{"compound": "stannite-type copper zinc tin selenide", "system": "(001) biaxial strain, ε = +4.5%", "method": "DFT-PBE", "elastic strain energy [meV/atom]": 17.53}
{"compound": "ordered Sn0.125Si0.875C", "space_group": "P3m1, no. 156", "system": "under uniaxial strain of -3% in the [0001] direction", "method": "PBE+D3", "elastic strain energy [meV/atom]": 16.19, "uniaxial stress (tension positive) [GPa]": -15.79}
{"compound": "AlTi2La3O9", "space_group": "P4/mmm, no. 123", "system": "+2% biaxial strain parallel to (100), zero out-of-plane strain", "method": "PET-MAD-S 1.6 (machine-learned potential)", "elastic strain energy [meV/atom]": 11.69, "mean in-plane stress (negative in compression) [GPa]": 7.641}
{"compound": "GeSiO4", "space_group": "P21/c", "system": "+2.25% uniaxial strain along [001], other dimensions held", "method": "rigid-ion Morse (force field)", "elastic strain energy [meV/atom]": 6.230, "uniaxial stress (tension positive) [GPa]": 9.731}
{"compound": "orthorhombic perovskite NbSrO3", "system": "+2.4% [010]/[100] shear strain", "method": "CHGNet 0.3.0 (machine-learned potential)", "elastic strain energy [meV/atom]": 0.980, "shear stress component [GPa]": 0.937}
{"compound": "ordered Sr2Hg0.5Cd0.5Ge", "space_group": "R-3m, no. 166", "system": "-3% biaxial strain parallel to (11-20), zero out-of-plane strain", "method": "DFT-PBE", "elastic strain energy [meV/atom]": 14.77, "mean in-plane stress (negative in compression) [GPa]": -2.740}
{"compound": "ordered Hf0.25Zr0.75N", "space_group": "C2/m, no. 12", "system": "under uniaxial strain of -1.2% in the [100] direction", "method": "PET-OMat-S (machine-learned potential)", "elastic strain energy [meV/atom]": 1.634, "uniaxial stress (tension positive) [GPa]": -3.679}
{"compound": "Cd3Se2Te", "space_group": "P3m1, no. 156", "system": "(0001) biaxial strain, ε = +1%", "method": "DFT-r2SCAN", "elastic strain energy [meV/atom]": 1.516, "mean in-plane stress (negative in compression) [GPa]": 0.781}
{"compound": "NbTiSr2O6", "space_group": "P4/mmm, no. 123", "system": "(001) biaxial strain, ε = -1%", "method": "MACE-MPA-0 (machine-learned potential)", "elastic strain energy [meV/atom]": 3.024, "mean in-plane stress (negative in compression) [GPa]": -3.822}
{"compound": "HgMnBa2S4", "space_group": "P4/mmm, no. 123", "system": "+3% [100]/[001] shear strain", "method": "PET-OMat-S (machine-learned potential)", "elastic strain energy [meV/atom]": -0.078, "shear stress component [GPa]": -0.002}
{"compound": "NiFeB2", "space_group": "Amm2, no. 38", "system": "under uniaxial strain of -1.5% in the [100] direction", "method": "PET-OMat-S (machine-learned potential)", "elastic strain energy [meV/atom]": 1.533, "uniaxial stress (tension positive) [GPa]": -4.090}
{"compound": "Sn2CuAu", "space_group": "Imm2, no. 44", "system": "(100) biaxial strain, ε = -1.5%", "method": "DFT-PBE", "elastic strain energy [meV/atom]": 3.481, "mean in-plane stress (negative in compression) [GPa]": -1.698}
{"compound": "VMgAsO6", "space_group": "Cm, no. 8", "system": "+1.5% [001] uniaxial strain, lateral dimensions fixed", "method": "DFT-r2SCAN", "elastic strain energy [meV/atom]": 0.912, "uniaxial stress (tension positive) [GPa]": 2.012}
{"compound": "MgZnO2", "space_group": "R-3m", "system": "-2.25% uniaxial strain along [0001]", "method": "PET-OMat-S+D3(BJ) (machine-learned potential)", "elastic strain energy [meV/atom]": 4.071, "uniaxial stress (tension positive) [GPa]": -5.878}
{"compound": "Ti2SiGeO8", "space_group": "Imm2", "system": "-3% biaxial strain in the (001) plane", "method": "DFT-r2SCAN", "elastic strain energy [meV/atom]": 24.25, "mean in-plane stress (negative in compression) [GPa]": -13.81}
{"compound": "HfSeO", "system": "2D sheet, strained +1% along both in-plane axes", "method": "DFT-r2SCAN", "elastic strain energy [meV/atom]": 3.238, "mean in-plane 2D stress (positive = tensile) [N/m]": 1.597}
{"compound": "Zr3Fe4Sb2", "space_group": "P-62m", "system": "+4.5% uniaxial strain along [11-20], other dimensions held", "method": "DFT-PBE", "elastic strain energy [meV/atom]": 19.54, "uniaxial stress (tension positive) [GPa]": 7.527}
{"compound": "Ni7Si4", "space_group": "P-6m2, no. 187", "system": "(0001) biaxial strain, ε = +1%", "method": "MACE-MPA-0 (machine-learned potential)", "elastic strain energy [meV/atom]": 3.119, "mean in-plane stress (negative in compression) [GPa]": 4.243}
{"compound": "hexagonal cadmium monosulfide", "system": "+3% [11-20] uniaxial strain, lateral dimensions fixed", "method": "DFT-PBEsol", "elastic strain energy [meV/atom]": 5.371, "uniaxial stress (tension positive) [GPa]": 2.514}
{"compound": "wurtzite zinc monoxide", "system": "under uniaxial strain of +0.75% in the [11-20] direction", "method": "Tersoff (force field)", "elastic strain energy [meV/atom]": 0.218, "uniaxial stress (tension positive) [GPa]": 0.683}
{"compound": "ordered Cd0.5Hg0.5Se0.5Te0.5", "space_group": "Pmm2, no. 25", "system": "+5.4% [001]/[010] shear strain", "method": "revTPSS", "elastic strain energy [meV/atom]": 5.108, "shear stress component [GPa]": 0.948}
{"compound": "PbZnO2", "space_group": "P4mm, no. 99", "system": "under uniaxial strain of +2% in the [100] direction", "method": "rVV10", "elastic strain energy [meV/atom]": 0.078, "uniaxial stress (tension positive) [GPa]": -0.004}
{"compound": "ordered W0.75Mo0.25Si2", "space_group": "P2/m, no. 10", "system": "(010) biaxial strain, ε = -1.5%", "method": "PET-MAD-S 1.6 (machine-learned potential)", "elastic strain energy [meV/atom]": 10.81, "mean in-plane stress (negative in compression) [GPa]": -8.947}
{"compound": "PbZrO3", "space_group": "P4mm", "system": "-2.25% biaxial strain in the (001) plane, other dimensions held", "method": "DFT (LDA)", "elastic strain energy [meV/atom]": 16.00, "mean in-plane stress (negative in compression) [GPa]": -8.475}
{"compound": "ordered W0.5Mo0.5S2", "space_group": "Pm, no. 6", "system": "(001) biaxial strain, ε = +0.75%", "method": "MACE-MPA-0+D3(BJ) (machine-learned potential)", "elastic strain energy [meV/atom]": 2.103, "mean in-plane stress (negative in compression) [GPa]": 2.496}
{"compound": "MgCo3Ni3Sn6", "space_group": "Cmm2", "system": "+1.6% biaxial strain in the (001) plane, other dimensions held", "method": "PET-OMat-S (machine-learned potential)", "elastic strain energy [meV/atom]": 6.286, "mean in-plane stress (negative in compression) [GPa]": 3.655}
{"compound": "ordered CdS0.25Se0.5Te0.25", "space_group": "Pmm2, no. 25", "system": "under uniaxial strain of +2% in the [010] direction", "method": "PET-OMAD-S (machine-learned potential)", "elastic strain energy [meV/atom]": 1.648, "uniaxial stress (tension positive) [GPa]": 0.910}
{"compound": "Mn3CuAu2Sn2", "space_group": "Amm2", "system": "-1% uniaxial strain along [100]", "method": "PET-OMat-S (machine-learned potential)", "elastic strain energy [meV/atom]": 0.480, "uniaxial stress (tension positive) [GPa]": -0.899}
{"compound": "GeSi2O6", "space_group": "C2, no. 5", "system": "(001) biaxial strain, ε = +1%", "method": "DFT-PBEsol", "elastic strain energy [meV/atom]": 0.292, "mean in-plane stress (negative in compression) [GPa]": 0.717}
{"compound": "cubic perovskite caesium cadmium fluoride", "space_group": "Pm-3m, no. 221", "system": "(001) biaxial strain, ε = -1.6%", "method": "DFT-PBEsol", "elastic strain energy [meV/atom]": 3.516, "mean in-plane stress (negative in compression) [GPa]": -2.264}
{"compound": "Hf2S3O", "space_group": "P21", "system": "-1.2% biaxial strain in the (001) plane", "method": "PET-MAD-S 1.6 (machine-learned potential)", "elastic strain energy [meV/atom]": 3.215, "mean in-plane stress (negative in compression) [GPa]": -2.342}
{"compound": "beta-Mg3As2", "space_group": "P-3m1", "system": "+2% biaxial strain in the (10-10) plane, other dimensions held", "method": "PET-MAD-S 1.6+D3(BJ) (machine-learned potential)", "elastic strain energy [meV/atom]": 6.858, "mean in-plane stress (negative in compression) [GPa]": 2.540}